Computed values

Q: What does r²SCAN+rVV10 with HSE06 band edges give for a film of HfB2(10-11) on Cu2ZnSiTe4(103) (remark: this method failed a lab check: a barrier's change between two metals on one substrate)?
A: The electron barrier is 0.511 eV and the hole barrier is 0.367 eV.

Task: estimate the r²SCAN+rVV10 with HSE06 band edges result for a film of Mo(110) on Ag2ZnSnS4(103) (remark: this method failed a lab check: a barrier's change between two metals on one substrate).
Answer: electron barrier 0.938 eV and hole barrier 0.387 eV

Task: estimate the r²SCAN+rVV10 with HSE06 band edges result for a film of MoB(001) on cubic SrZrO3(100) (remark: this method failed a lab check: a barrier's change between two metals on one substrate).
Answer: electron barrier 2.03 eV and hole barrier 2.82 eV

Q: What does r²SCAN+rVV10 with HSE06 band edges give for a film of Ni2Si(001) on Ga4GeO8(001) (remark: this method failed a lab check: a barrier's change between two metals on one substrate)?
A: The electron barrier is 0.932 eV and the hole barrier is 3.32 eV.

Q: What does r²SCAN+rVV10 with HSE06 band edges give for the antimonene monolayer/Fe(110) interface (remark: this method failed a lab check: a barrier's change between two contacts, against spectra)?
A: The electron barrier is 0.799 eV and the hole barrier is 0.670 eV.

Task: estimate the r²SCAN+rVV10 with HSE06 band edges result for a film of Ho(0001) on TbPO4(100) (remark: this method failed a lab check: a barrier's change between two metals on one substrate; 4f levels left out).
Answer: electron barrier 2.11 eV and hole barrier 5.80 eV

Q: What does r²SCAN+rVV10 with HSE06 band edges give for a film of Sc3InN(100) on Sr4As2O(001) (remark: this method failed a lab check: a barrier's change between two metals on one substrate)?
A: The electron barrier is -0.0357 eV and the hole barrier is 1.78 eV.

Task: estimate the r²SCAN+rVV10 with HSE06 band edges result for a film of cubic NbN(100) on NaScO2(10-14) (remark: this method failed a lab check: a barrier's change between two metals on one substrate).
Answer: electron barrier 1.46 eV and hole barrier 4.33 eV

Q: What does r²SCAN+rVV10 with HSE06 band edges give for a Bi(0001) coating on scheelite-type PbWO4(001)?
A: The electron barrier is 0.953 eV.

Task: estimate the r²SCAN+rVV10 with HSE06 band edges result for Fm-3m Pt(100) on Fd-3m MgRh2O4(100) (remark: this method failed a lab check: a barrier's change between two metals on one substrate).
Answer: electron barrier 1.69 eV and hole barrier 1.42 eV

Q: What does r²SCAN+rVV10 with HSE06 band edges give for a film of hexagonal La(0001) on AlAs(110) (remark: this method failed a lab check: a barrier's change between two metals on one substrate)?
A: The electron barrier is 0.695 eV and the hole barrier is 1.29 eV.

Task: estimate the r²SCAN with HSE06 band edges result for CoSi2 on Si(110) (remark: this method failed a lab check: a barrier's change on adding atoms).
Answer: electron barrier 0.546 eV and hole barrier 0.573 eV
In experiments on CoSi2 on Si, the Schottky barrier for electrons is 0.65 eV (n-type) and the Schottky barrier for holes is 0.46 eV (p-type).

Q: What does r²SCAN+rVV10 with HSE06 band edges give for the PdS2 monolayer/CoSi2(110) interface (remark: the sheet didn't stay whole; this method failed a lab check: a barrier's change between two contacts, against spectra)?
A: The electron barrier is 0.854 eV and the hole barrier is 1.38 eV.

Task: estimate the r²SCAN+rVV10 with HSE06 band edges result for Pm-3m LaPd3(111) on P63/mmc MoSe2(0001) (remark: this method failed a lab check: a barrier's change between two metals on one substrate).
Answer: electron barrier 0.446 eV and hole barrier 0.956 eV

Task: estimate the r²SCAN+rVV10 with HSE06 band edges result for Fm-3m Pt(111) on R-3m B(10-11) (remark: this method failed a lab check: a barrier's change between two metals on one substrate).
Answer: electron barrier 1.70 eV and hole barrier 0.355 eV

Q: What does r²SCAN+rVV10 with HSE06 band edges give for a film of TaN(10-10) (P-6m2) on GaO2H(100) (remark: this method failed a lab check: a barrier's change between two metals on one substrate)?
A: The electron barrier is 2.10 eV and the hole barrier is 3.43 eV.